First-principles data

Compound	Space group	Functional	Result	experiment
Al2O3	Pbcn	PBE	B_0 230 GPa	Al2O3 (phase not stated): bulk modulus 252.5 GPa (isothermal)
mercury cobalt aluminum oxide (HgCoAlO4)	#74	PBE	G 53 GPa; Young's modulus E 144 GPa	-
Fe2AsSe3	#12	r²SCAN+rVV10	G 96 GPa; Young's modulus E 229 GPa	-
FeP2O7	#5	r²SCAN+U	heat of formation -2.04 eV atom⁻¹	-
Ti6InPb intermetallic	#225	r2SCAN	mass density 6.68 g/cm^3; atomization energy per atom 4.32 eV atom⁻¹; total density of states (TDOS) at E_F 0.58 per eV per atom	-
sodium manganese telluride (NaMnTe2)	#7	r2SCAN	mass density 4.48 g/cm^3; formation energy with respect to competing phases 160 meV/atom; atomization energy per atom 2.80 eV atom⁻¹; total density of states (TDOS) at E_F 0.17 per eV per atom	NaMnTe2 (P3m1): density 4.068 g/cm³ (single crystal, X-ray density, single-crystal X-ray diffraction)
lithium copper oxide (LiCuO2)	#15	r²SCAN+rVV10	mean atomic volume 10.2 Å3/atom	-
silver barium fluoride (AgBaF5)	#2	r2SCAN	specific capacity Q for Li at potentials ≥ 1.5 V 236 mAh/g; ΔV/V_0 after Li uptake to a lower cutoff of 1.5 V -11 %	-
MgBe2F6	C2	HSE06	heat of formation -3.47 eV atom⁻¹	-
nickel perchlorate (Ni(ClO4)2)	#148	r²SCAN+rVV10	mean atomic volume 12.3 Å3/atom	-
potassium silver chromium oxide (K2Ag4Cr3O12)	#1	PBEsol	theoretical smallest direct band-gap energy E_g,dir 1.49 eV	-
lutetium ruthenium boride (LuRuB4)	#65	PBE	net spin moment 0.00 Bohr magnetons per atom	-
manganese tin oxide (MnSnO4)	#109	r2SCAN	heat of formation -1.87 eV atom⁻¹	-
lutetium vanadium boride (LuVB4)	#65	PBE	mean atomic volume 9.6 Å3/atom	-
LaB2C2	#127	PBE	net spin moment 0.00 Bohr magnetons per atom	-
Zr5Ge3Si	#193	r2SCAN	mass density 6.86 g/cm^3; formation energy with respect to competing phases 41 meV/atom; atomization energy per atom 5.86 eV atom⁻¹; total density of states (TDOS) at E_F 0.44 per eV per atom	-